First-principles data

DFT-r2SCAN gives La₃Pt₂Cu₄ (No. 12) a density of states at the Fermi level of 0.69 per eV per atom.